Simulation summary

- V2SiMoC4 [P3m1]: HSE06 hybrid DFT computed energy gap 0.00 eV
- CaRhGeSi2 [I4mm, No. 107], same cell size and shape as SrRhGeSi2: r2SCAN meta-GGA mean nearest-neighbour distance 2.550 Å, mean bond length between the Ca site and its 17 nearest neighbours 3.324 Å
- CsMgBiBr6 [P312, No. 149]: SevenNet-0 (machine-learned potential) K_0 11 GPa
- InAl3N4 [P3m1]: PET-OMAD-S (machine-learned potential) atomic volume 11.7 Å^3/atom
- Sr3CaS4 [Cmmm, No. 65]: HSE06 hybrid DFT computed energy gap 3.43 eV
- AgZnVO4 [I-4, No. 82], +0.8% (100) biaxial strain: WC computed minimum direct energy gap 2.401 eV
- zinc-blende SiGe, +1.5% (111) biaxial strain: mTASK computed minimum direct energy gap 2.650 eV
- ZrCl3Br [Pmn21, No. 31]: rev-vdW-DF2 computed energy gap 3.84 eV
- Y3Ru2Ni [P4/mmm], +1% biaxial strain in the (110) plane: r2SCAN meta-GGA computed energy gap 0.00 eV
- MnZnGe [I4/mmm, No. 139]: r2SCAN meta-GGA atomic volume 14.7 Å^3/atom
- Ba2AlTaO6 [Fm-3m, No. 225], uniaxial strain ∥ [001]: +1.5%: DFT (PBEsol) minimum optical phonon frequency ω_min at the Γ point (imaginary modes negative) 131.2 cm⁻¹, average lattice thermal conductivity at room temperature 8.105 W m⁻¹ K⁻¹, κ_lat ⊥ c at room temperature 8.304 W m⁻¹ K⁻¹, c-axis phonon thermal conductivity κ_ph at room temperature 7.708 W m⁻¹ K⁻¹, average lattice thermal conductivity of the isotopically pure crystal at room temperature 8.133 W m⁻¹ K⁻¹
- InAl2Ga4P4Sb3 [Cm, No. 8]: DFT (PBEsol) isotropic aggregate V_P 4.993 km/s, transverse sound velocity v_t of the polycrystalline aggregate 2.837 km/s, θ_D from the mean sound velocity 324.8 K